Calculated properties

GeSb2Te4, sheet; r2SCAN; length of lattice vector a 4.244 Å; out-of-plane distance between the outermost atoms 11.12 Å